Computed values

MACE-MPA-0 (machine-learned potential) run on Zr3CN2 [P-6m2], O substituting for C, 1 in 6 finished: substitution energy E_sub = -3.97 eV
PBEsol run on orthorhombic zinc silicon nitride [Pna21], Sn dopant on a Si site, 1 out of 8 finished: substitution energy E_sub = 4.02 eV